Calculated properties

compound; symmetry; method; result
SnV2O7; Pa-3; r²SCAN; "Sn 5s orbital occupancy per atom 0.5; DOS-weighted average of E − E_VBM over occupied Sn 5s states -6.51 eV; Sn 5p orbital occupancy per atom 0.8; DOS-weighted average of E − E_VBM over occupied Sn 5p states -4.19 eV; V 3d orbital occupancy per atom 2.9; DOS-weighted average of E − E_VBM over occupied V 3d states -3.12 eV"
Ni5AuAl4; P4/mmm; r²SCAN; "Ni 3d orbital occupancy per atom 9.0; E_F-referenced center of mass of the occupied Ni 3d partial DOS -2.15 eV; Au 5d orbital occupancy per atom 9.7; E_F-referenced center of mass of the occupied Au 5d partial DOS -4.73 eV; Al 3p orbital occupancy per atom 2.4; E_F-referenced center of mass of the occupied Al 3p partial DOS -4.53 eV"
Mg4NiPtIn2; P-6m2; r²SCAN; "Ni 3d orbital occupancy per atom 9.0; E_F-referenced center of mass of the occupied Ni 3d partial DOS -1.46 eV; Pt 5d orbital occupancy per atom 9.2; E_F-referenced center of mass of the occupied Pt 5d partial DOS -3.55 eV; In 5s orbital occupancy per atom 1.5; E_F-referenced center of mass of the occupied In 5s partial DOS -5.85 eV"
K2Zn2AsP; P-6m2; r²SCAN+rVV10; "K 3p orbital occupancy per atom 6.0; DOS-weighted average of E − E_VBM over occupied K 3p states -14.57 eV; Zn 3d orbital occupancy per atom 10; DOS-weighted average of E − E_VBM over occupied Zn 3d states -7.25 eV; As 4s orbital occupancy per atom 1.8; DOS-weighted average of E − E_VBM over occupied As 4s states -10.63 eV"
C8H17ClF2N3O2P; P-1; r²SCAN+rVV10; "C 2p orbital occupancy per atom 2.8; DOS-weighted average of E − E_VBM over occupied C 2p states -4.34 eV; H 1s orbital occupancy per atom 0.7; DOS-weighted average of E − E_VBM over occupied H 1s states -4.90 eV; P 3p orbital occupancy per atom 1.4; DOS-weighted average of E − E_VBM over occupied P 3p states -5.75 eV"
Co5Ni6Pt; Cmmm; r²SCAN; "Co 3d orbital occupancy per atom 7.7; E_F-referenced center of mass of the occupied Co 3d partial DOS -2.98 eV; Ni 3d orbital occupancy per atom 8.8; E_F-referenced center of mass of the occupied Ni 3d partial DOS -2.38 eV; Pt 5d orbital occupancy per atom 9.1; E_F-referenced center of mass of the occupied Pt 5d partial DOS -4.23 eV"
YFeO4; I41/amd; r²SCAN+U; "Y 4d orbital occupancy per atom 1.1; DOS-weighted average of E − E_VBM over occupied Y 4d states -3.75 eV; Fe 3d orbital occupancy per atom 5.7; DOS-weighted average of E − E_VBM over occupied Fe 3d states -5.64 eV; O 2p orbital occupancy per atom 4.8; DOS-weighted average of E − E_VBM over occupied O 2p states -3.14 eV"
Lu3IrO7; P2_1/m; r²SCAN; "O 2p orbital occupancy per atom 4.9; DOS-weighted average of E − E_VBM over occupied O 2p states -3.24 eV"
CrPd6Te; P4/mmm; r²SCAN; "Te 5p orbital occupancy per atom 3.8; E_F-referenced center of mass of the occupied Te 5p partial DOS -5.33 eV"
Sr2MgNi4Ge3; P-4m2; r²SCAN; "Ni 3d orbital occupancy per atom 9.0; E_F-referenced center of mass of the occupied Ni 3d partial DOS -1.79 eV; Ge 4s orbital occupancy per atom 1.6; E_F-referenced center of mass of the occupied Ge 4s partial DOS -8.85 eV; Ge 4p orbital occupancy per atom 3.5; E_F-referenced center of mass of the occupied Ge 4p partial DOS -3.00 eV"
La4NiO8; Cmmm; r²SCAN+U; "O 2p orbital occupancy per atom 4.8; DOS-weighted average of E − E_VBM over occupied O 2p states -2.05 eV"
NaLi4F6; Cmcm; r²SCAN; "F 2p orbital occupancy per atom 5.7; E_F-referenced center of mass of the occupied F 2p partial DOS -1.26 eV"
CaPdCu2Ga4; R-3m; r²SCAN; "Pd 4d orbital occupancy per atom 9.3; E_F-referenced center of mass of the occupied Pd 4d partial DOS -3.77 eV; Cu 3d orbital occupancy per atom 9.7; E_F-referenced center of mass of the occupied Cu 3d partial DOS -3.52 eV; Ga 4s orbital occupancy per atom 1.3; E_F-referenced center of mass of the occupied Ga 4s partial DOS -6.43 eV"
BaAgIn3; Cmcm; r²SCAN; "In 5p orbital occupancy per atom 2.3; E_F-referenced center of mass of the occupied In 5p partial DOS -2.50 eV"
YCuOS; Pmmn; r²SCAN; "Y 4d orbital occupancy per atom 1.3; DOS-weighted average of E − E_VBM over occupied Y 4d states -4.78 eV; Cu 3d orbital occupancy per atom 9.8; DOS-weighted average of E − E_VBM over occupied Cu 3d states -1.96 eV; O 2p orbital occupancy per atom 4.9; DOS-weighted average of E − E_VBM over occupied O 2p states -4.60 eV"
La7IrI12; R-3; r²SCAN+rVV10; "La 5d orbital occupancy per atom 2.0; La 4f orbital occupancy per atom 0.2; DOS-weighted average of E − E_VBM over occupied La 4f states -2.82 eV; Ir 5d orbital occupancy per atom 7.7; DOS-weighted average of E − E_VBM over occupied Ir 5d states -3.03 eV; I 5p orbital occupancy per atom 5.3"